DFT results

LAK on r2SCAN geometries predicts that an O atom (bonded to 1 In and 2 Ga; 2.14 Å from the defect) at interstitial H (charge +1; as a hydroxyl; nearest metals Ga at 2.4 Å, Ga at 2.4 Å, Ga at 3.0 Å, Ga at 3.1 Å and In at 3.4 Å) in amorphous In-Ga-O with In:Ga = 1:2 (remark: such values missed their lab check; a learned potential made the glass) has a quadrupole coupling C_Q of ¹⁷O of 2.83 MHz. PBEsol ΔSCF on r2SCAN+rVV10 geometries gives an F atom (bonded to Mo; F-Mo 1.83 Å; one of 2 alike) of intact adsorbed MoF6 on bare anatase TiO2(101) (coverage 0.86 per nm²) (remark: not checked against measurements; at best metastable, as a reacted form is lower) a core-level F 1s binding-energy shift (relative to F bonded to Mo in gaseous MoF6) of -2.45 eV. PBEsol with a finer k-mesh on r2SCAN+rVV10 geometries predicts that a ferroelectric Pca2_1 Hf0.5Zr0.5O2(001) film sandwiched between Ti-terminated TiN(111) electrodes under short-circuit conditions (8 cation planes thick, ordered alloy, rock-salt TiN strained to fit the film, abrupt single-domain model, polarization counted from cubic fluorite, polarized from bottom to top, with one added H atom between cation planes 3 and 4 from the bottom, one per 79 Å², neutral cell) (remark: not checked against measurements; the film became distorted at an interface) has a formation energy of the added H (relative to H2 at 0 K, uncorrected) of 1.73 eV. optB88-vdW//rev-vdW-DF2 predicts that CH3O adsorbed on Ir(111) precovered with 1.9 (EtCp) per nm² (1.61 nm² cell) (remark: the same calculation in rev-vdW-DF2 missed its lab check on clean surfaces) has a formation energy (against CH4(g), H2O(g) and H2(g)) of 1.02 eV. r2SCAN+rVV10 predicts that initially bare hexagonal La2O3(0001) after adsorption of 11.6 HCl per nm² (periodic surface cell, 1.20 nm² in area) (remark: a rebuilt layer, which a real surface needn't reach) has a mean Bader charge before the modification (lifted surface La bonded to 4 Cl of the added atoms) of 2.09 e, a mean Bader charge after the modification (lifted surface La bonded to 4 Cl of the added atoms) of 2.19 e, a mean length of the intact back bonds to O before the modification (lifted surface La bonded to 4 Cl of the added atoms) of 2.389 Å and a mean length of the intact back bonds to O after the modification (lifted surface La bonded to 4 Cl of the added atoms) of 2.437 Å. r2SCAN gives an O atom (bonded to 3 In and 2 Zn; to 3 In and 1 Zn without the defect; 3.70 Å from the defect) at an O vacancy holding one H (charge -1; as H on metal; the missing O was bonded to 2 In and 1 Ga; nearest metals In at 2.0 Å, Ga at 2.2 Å, In at 2.3 Å, In at 3.4 Å and Ga at 3.6 Å) in amorphous oxide with a metal composition of In:Ga:Zn = 3:1:1 (remark: such values missed their lab check; a learned potential made the glass; metals trap two of the electrons, and in HSE06 such forms are almost never as stable as charge +1) a quadrupole coupling C_Q of ¹⁷O of -2.35 MHz and a field-gradient asymmetry η of 0.77. harmonic transition-state theory on r2SCAN+rVV10//rev-vdW-DF2 predicts that the reaction Mo(N(CH3)2)3* → Mo(N(CH3)2)2* + N(CH3)2* on Mo/Si-terminated tetragonal MoSi2(110) (remark: the same calculation in rev-vdW-DF2 missed its lab check on barriers) has a log10 of the forward rate constant in s⁻¹ (200 °C) of 2.1, a log10 of the forward rate constant in s⁻¹ (300 °C) of 3.9, a log10 of the forward rate constant in s⁻¹ (400 °C) of 5.1 and a log10 of the backward rate constant in s⁻¹ (300 °C, per site at unit coverages) of 4.0. RPBE predicts that an isolated Ag adatom on Ta(100) (remark: the same calculation in r2SCAN+rVV10 missed its lab check on metal adatoms) has an adsorption energy from the free atom (negative if bound) of -2.439 eV. PBEsol on HSE06 geometries gives interstitial H (charge +1; 4.0 Å into the amorphous InGaZnO4 from the interface; nearest its centre are H at 0.0 Å, O at 1.0 Å and O at 1.5 Å) in a stack of a-HfO2 on a-InGaZnO4 (remark: atoms' shifts narrowly missed their lab check; one small model of the interface) an initial-state O 1s binding-energy shift caused by the defect (mean over 2 atoms 3.5 Å from the defect's centre) of 0.20 eV. r2SCAN+rVV10//rev-vdW-DF2 gives SiHI2 at Si-terminated WSi2(112) (tetragonal polymorph) precovered by 4.0 N(CH3)2 per nm² (slab area 1.24 × 10⁻¹⁴ cm² per cell) (remark: the same calculation in rev-vdW-DF2 missed its lab check on clean surfaces) a formation energy (against HI(g), SiH4(g) and H2(g)) of -1.80 eV. DD-RSH-CAM predicts that Pb on Hf's site in HfZrO4 (P21) (an ordered alloy) (remark: a further charge may be stable) has a highest stable charge of 0.00 e and a lowest stable charge of -2 e. LAK on r2SCAN geometries predicts that an In atom (bonded to 5 O and 1 H; to 6 O without the defect; 2.08 Å from the defect) at an O vacancy with one H 3.3 Å away (charge -1; as H on metal; the missing O was bonded to 3 In and 1 Zn; the metals nearest to the vacant site are In at 1.7 Å, In at 2.1 Å, In at 2.5 Å, In at 2.7 Å and Zn at 3.7 Å) in amorphous oxide with a metal composition of In:Ga:Zn = 3:1:2 (remark: such values missed their lab check, which had only other elements; a learned potential made the glass; it may ionize in a larger cell; metals trap two of the electrons, and in HSE06 such forms are almost never as stable as charge +1) has a quadrupole coupling C_Q of ¹¹⁵In of -174 MHz. LAK on r2SCAN geometries gives a Zn atom (bonded to 4 O; 3.53 Å from the defect) at interstitial H (charge -1; as H on metal; nearest metals Zn at 1.6 Å, Zn at 1.7 Å, Zn at 2.4 Å, Zn at 2.4 Å and Zn at 3.0 Å) in amorphous Ga-Zn-O with Ga:Zn = 1:5 (remark: such values missed their lab check; a learned potential made the glass; usually not the lowest form at this charge) a quadrupole coupling C_Q of ⁶⁷Zn of 13.0 MHz. r2SCAN predicts that Si on In's site next to a vacancy of In in CuAu-I ordered InGaAs2 (P-4m2) (an ordered alloy, in its lowest form at each charge) (remark: the spin is unsure; not checked against measurements) has a lowest principal value of the elastic dipole (positive if it expands the crystal) (charge 0) of -18.7 eV, a middle principal value of the elastic dipole (positive if it expands the crystal) (charge 0) of -15.3 eV and a highest principal value of the elastic dipole (positive if it expands the crystal) (charge 0) of -10.7 eV. PBEsol predicts that the band of the O-H stretch of hydrogen-bonded OH bonded to Si (one mode per cell) at the reacting site before the step O-HfCl3* + HCOOH → O-HfCl2(O2CH)* + HCl (earlier: HfCl4 binds at O-H and loses Cl as HCl) on α-cristobalite SiO2(101) with a single-silanol density of 4.9 nm⁻² (computational cell 1.6 nm² in area) (remark: not checked against measurements) has an infrared intensity (per cell, field normal to the surface) of 130 km/mol. PBEsol on r2SCAN geometries gives solute Sn atoms in RhAl (#221) (rich limits from the elemental reference phases or the onset of spontaneous vacancy formation, neglecting secondary compound phases) (remark: the same calculation in r2SCAN missed its lab check) an equilibrium activation energy of diffusion by Al vacancies, from its most stable site (Rh-rich) of 1.89 eV and an equilibrium activation energy of diffusion by Al vacancies, from its most stable site (Al-rich) of 3.82 eV. optB88-vdW//rev-vdW-DF2 predicts that CH3 coadsorbed with a pre-existing acetylacetonate adlayer (2.4 acac per nm²) on an Al/Ni-terminated NiAl(110) slab (1.64 nm² cell, acac: acetylacetonate) (remark: the same calculation in rev-vdW-DF2 missed its lab check on clean surfaces) has an adsorption energy (negative if bound) of -1.66 eV. HSE06 gives substitutional Gd on the Ga site (Gd_Ga) in ordered Ga0.75Al0.25P (#215) (alloy with an ordered atomic arrangement) an only stable charge of 0.00 e. HSE06 ΔSCF on r2SCAN geometries gives a Ga atom (neighbours O at 1.88, 1.91, 1.95, 1.98 and 2.03 Å; nearest metal In at 3.05 Å; 2.95 Å from the defect) at interstitial H (charge +1; as a hydroxyl; nearest metals Ga at 2.4 Å, Ga at 2.5 Å, Ga at 2.9 Å, In at 3.0 Å and Ga at 3.1 Å) in amorphous In-Ga-O with In:Ga = 1:5 (remark: not checked against measurements; a learned potential made the glass; includes a lasting rearrangement of the glass; without the cell's charged background, about 0.2 eV higher per unit of positive charge) a core-level Ga 2p binding-energy shift (relative to its element's mean in the defect-free film) of -0.32 eV. r2SCAN gives an O atom (bonded to 3 Ga; 3.13 Å from the defect) at interstitial H (charge -1; as a hydroxyl; nearest metals Ga at 2.4 Å, Ga at 2.5 Å, Ga at 2.7 Å, Ga at 2.9 Å and Ga at 3.2 Å) in amorphous Ga2O3 (remark: not checked against measurements; a learned potential made the glass; metals trap two of the electrons; includes a lasting rearrangement of the glass; without the cell's charged background, about 0.2 eV higher per unit of positive charge; with the core hole its sign may differ) an initial-state O 1s binding-energy shift (relative to its element's mean in the defect-free film) of 0.28 eV and an initial-state O 1s binding-energy shift (relative to the same atom without the defect) of -0.27 eV. optB86b-vdW gives a bilayer of HfSSe (Se-Hf-S from the bottom) on SnS2 in AbC BaC stacking (anion positions in capital letters, lowest plane first, strained to remove the lattice mismatch) (remark: not checked against measurements) a valence band maximum relative to the vacuum above of -5.888 eV and a conduction band minimum relative to the vacuum above of -5.421 eV. r2SCAN predicts that an O atom (bonded to 1 In and 2 Ga at 1.87 to 2.25 Å) in amorphous In-Ga-O with In:Ga = 1:1 (undefected host, quenched structure no. 6) (remark: such values missed their lab check; a learned potential made the glass; the sign means little, as η is near 1) has a quadrupole coupling C_Q of ¹⁷O of 3.38 MHz and a field-gradient asymmetry η of 0.92. ωB97M-V/SMD//B3LYP-D4 gives the first intermediate in the aqueous cleavage of the Si-Si bond of Si(OH)3-Si(OH)3 (a cluster model of silicon) by OH⁻ (3 further explicit waters, etchant at 1 mol/L, associative path; at this point: adduct) a Si-Si Wiberg bond order (bond to the leaving group) of 0.78, an intrinsic atomic orbital charge on the central Si of 1.42 e and an intrinsic atomic orbital charge on the leaving Si of 1.41 e. r2SCAN predicts that an H atom (of a hydroxyl; nearest O at 0.976 and 1.94 Å; its O has Ga at 1.96 Å (which has 5 O), Zn at 2.00 Å (4 O)) at interstitial H (charge +1; as a hydroxyl; nearest metals Ga at 2.4 Å, Zn at 2.6 Å, Zn at 2.6 Å, Ga at 2.8 Å and Zn at 3.1 Å) in amorphous oxide with a metal composition of In:Ga:Zn = 1:3:6 (remark: such values missed their lab check, which had only other elements; a learned potential made the glass) has a quadrupole coupling C_Q of ²H of 0.264 MHz and a field-gradient asymmetry η of 0.03. r2SCAN on HSE06 geometries gives substitutional Se on the O site (Se_O) in baddeleyite-type HfO2 (charge +1, spin 1/2, on the O site with 3 Hf at a mean 2.08 Å, about C1 symmetry, nucleus: O with 3 Hf at 2.08 to 2.19 Å, 2.55 Å from the atom with the most spin) (remark: this charge is never the stable one) a quadrupole coupling eQVzz/h of ¹⁷O of -1.23 MHz and a net spin on the atom (in its Voronoi cell) of 0.054 electrons. r2SCAN gives Cl on Se's site next to In on Zn's site in zinc-blende ZnSe (F-43m) (in its lowest form at each charge) (remark: the pair may not be bound; not checked against measurements) a transition level above valence band (+2/0) of 1.22 eV, a pressure coefficient of the transition level's height above the valence band (+2/0) of -35 meV/GPa and a pressure coefficient of the transition level's depth below the conduction band (+2/0) of 101 meV/GPa. r2SCAN predicts that the 14 non-hydroxyl O atoms (those within 4 Å of the defect) at interstitial H (charge -1; as a hydroxyl; nearest metals Ga at 2.4 Å, Zn at 2.5 Å, Zn at 2.5 Å, Ga at 2.6 Å and Ga at 2.7 Å) in amorphous Ga-Zn-O with Ga:Zn = 5:1 (remark: not checked against measurements; a learned potential made the glass; metals trap two of the electrons; includes a lasting rearrangement of the glass; without the cell's charged background, about 0.2 eV higher per unit of positive charge) has a mean initial-state O 1s binding-energy shift (relative to the same atoms without the defect) of 0.04 eV. HSE06 gives O interstitial in amorphous In-Ga-Zn-O (In:Ga:Zn = 5:1:6) (site that relaxes to a peroxide ion in charge state 0, with one O bonded to two Zn at 1.97 and 1.99 Å and the second O to two In at 2.15 and 2.24 Å) (remark: a learned potential made the glass; not checked against measurements, and a related check on crystals missed; the RPA puts such levels lower in energy; one site in one model; includes a lasting rearrangement of the glass) a transition level below conduction band (0/-2) of 0.61 eV. r2SCAN predicts that Re (P63/mmc) (in tension along [0001], other stresses relaxed) (remark: in r2SCAN the structure is unstable, or nearly so, even before it's strained) has a transverse strain (perpendicular to the load and to [2-1-10], at 15% tensile strain) of -2.6 %, a transverse strain (perpendicular to the load and to [2-1-10], at 17.5% tensile strain) of -2.9 %, a transverse strain (perpendicular to the load and to [2-1-10], at 20% tensile strain) of -3.2 %, a transverse strain (perpendicular to the load and to [2-1-10], at 22.5% tensile strain) of -3.5 % and a transverse strain (perpendicular to the load and to [2-1-10], at 25% tensile strain) of -3.8 %. r2SCAN predicts that substitutional Nb on the Ti site (Nb_Ti) in TiB2 (#191) (remark: not checked against measurements; may not be converged with the cell's size) has a solution energy (against bulk Nb and bulk Ti) of 0.84 eV. vdW-DF2 predicts that tricarbonyl(1,3-cyclohexadiene)ruthenium adsorbed on bare W(110) (undissociated, 0.88 molecules/nm²) (remark: partly dissociated, with a bond stretched by over 18%) has a shortest bond from adsorbate Ru to surface W of 2.65 Å. PBEsol ΔSCF on r2SCAN+rVV10 geometries predicts that a C atom (in C2H5Zn; bonded to 3 H and C) of reacted ZnEt2 (split into C2H5Zn (on Ge and O) and C2H5 (on Si)) on Si0.5Ge0.5(100) with Si–OH and Ge–H on every dimer, alternating sides along the dimer row (at a coverage of 0.82/nm²) (remark: its lab check passed, but had no case like this; one random arrangement of the alloy; other products may be lower) has a core-level C 1s binding energy (from the vacuum level of the adsorbate-free surface, calibrated to one measured line) of 289.59 eV.